DFT results

- clean Cu(111) surface, surface Cu atom (bonded to 9 Cu, and to Hf of the adsorbate; 0.1 Å below the adsorbate-free surface's top heavy atom; one of 2 alike) beside intact adsorbed Hf(OMe)4, coverage 1.14 × 10¹⁴ cm⁻²: r2SCAN+rVV10 shortest Cu–Cu bond length 2.46 angstrom, maximum Cu–Cu bond length 2.56 angstrom, Cu(surface)-Hf(adsorbate) bond distance 3.12 angstrom